GGA-PBEsol gives Sn₂SrCaO₆ (P4/mmm, no. 123) a formation energy of -2.25 eV per atom.